DFT results

HISS predicts that the oxygen-vacancy–hydrogen complex near the interface of m-HfO2(001) grown on a-SiO2 (5.9 Å from interface 1, on the monoclinic HfO2 side) (remark: one site in one model; shallow levels aren't counted; the passivant doesn't stay bonded at the defect; includes a wider rearrangement of the stack; its depth differs with its charge) has a stable charge with the Fermi level at the VBM of monoclinic HfO2 of 3 e and a stable charge with the Fermi level at the CBM of monoclinic HfO2 of -1 e.